| crystal | space group | method | density [g/cm³] | energy above competing phases [meV/atom] |
|---|---|---|---|---|
| Cu2MgTiO4 | No. 12 | r²SCAN+U | 4.80 | 16 |